Calculated properties

When SrCrO₂ (No. 123) (transition: Néel) is calculated with r²SCAN+U fit to orders, the Curie–Weiss temperature Θ_CW from exchange parameters fitted to magnetic orderings is -1194 K, the spin-wave bandwidth (total-energy mapping method) is 115 meV and the magnon velocity from energy mapping is 46.2 km s⁻¹. We ran r²SCAN+U on LiMgVF₇ (No. 5) (remark: the magnetic order is undecided) and found that its maximum local moment m_max is 0.77 Bohr magnetons, its magnetization is 0.11 T and its energy by which FM order is favored over the best competing order is 0.0 meV per magnetic atom. We ran PBE0 on Mn2FeO3 (C2/c) and found that its bandgap calculated with the PBE0 hybrid functional is 3.13 eV. When NaLiFe₂F₆ (No. 7) is calculated with r²SCAN, the cell volume per atom is 11.6 Å3/atom. Measurements on CdTe (F-43m) find a cohesive energy of 2.06 eV per atom (heats of formation). Measurements on CdTe (zincblende, F-43m) find a density of 5.87 g/cm³. We ran r²SCAN+rVV10 on CdTe (Pm-3n) and found that its calculated density is 4.60 g/cm3 and its cohesive energy E_c is 2.28 eV atom⁻¹. We ran r²SCAN on B2 SrCd and found that its calculated density is 5.03 g/cm3, its decomposition energy (negative if stable) is -28 meV per atom, its cohesive energy E_c is 1.77 eV atom⁻¹ and its total DOS at the Fermi energy is 0.69 per eV per atom. We ran r²SCAN+U on NaAlCrF₆ (No. 7) and found that its cell volume per atom is 11.8 Å3/atom. When the (20-1) surface of Li2Ni3RuO8 (C2/m) is calculated with learned potential, on a structure that it relaxed and DFT didn't, the MLIP adsorption energy E_ads of H at the MLIP-relaxed geometry is -1.89 eV, the MLIP adsorption energy E_ads of O at the MLIP-relaxed geometry is 2.77 eV, the E_ads(OH) from MLIP relaxation is 0.40 eV and the E_ads(OOH) from MLIP relaxation is 3.74 eV. We ran r²SCAN on Mn₂NiAuSb₂ (No. 115) and found that its maximum local moment m_max is 4.14 Bohr magnetons, its magnetization is 0.90 T, its Fermi-level spin polarization magnitude is 79 % and its energy by which FM order is favored over the best competing order is 98 meV per magnetic atom. We ran HSE on CsAu₃Tl₂As₂ (No. 166) and found that its calculated E_g is 0.97 eV. When MnTeO₃ (No. 62) is calculated with r²SCAN+U, the maximal altermagnetic spin-splitting energy is 0.21 eV, the average altermagnetic spin splitting is 0.020 eV and the stabilization energy of the best altermagnetic state over the best non-altermagnetic state is 2.8 meV per magnetic atom. We ran r²SCAN on W₂FeNiB₂ (No. 31) and found that its incompressibility is 310 GPa.